Calculated properties

r2SCAN gives an ordered alloy with P substituting for 1 of 16 W atoms in W in No. 229 (uncharged W<sub>15</sub>P ordered cell, symmetry Pm-3m) a lattice constant a<sub>avg</sub> expressed for the parent unit cell of 3.149 Å.
PBEsol predicts that an ordered alloy with S substituting for 1 of 8 N atoms in TiN in No. 225 (neutral Ti8N7S cell of symmetry Fm-3m) has a lattice constant a<sub>avg</sub> expressed for the parent unit cell of 4.305 Å.